Computed values

Compound; Space group; Functional; V/N [Å^3/atom]
tetragonal ScNaInHg; P4/nmm; PET-OMat-S (machine-learned potential); 23.3